Q: What does OFR2 give for cubic C1 N1 Ti8 (Fm-3m)?
A: The volume is 14.6 Å³/atom.